Calculations on the O-Mo pair (O(i)–Mo(In)) in bixbyite In2O3 (No. 206) (charge 0, spin 1/2, on the In site with 6 O at a mean 2.19 Å, about C1 symmetry, nucleus: In with 6 O at 2.12 to 2.22 Å, 3.66 Å from the atom with the most spin) with DD-PBE0 on HSE06 geometries yield a quadrupole coupling eQVzz/h of ¹¹⁵In of 226 MHz and a net spin on the atom (in its Voronoi cell) of 0.003 electrons.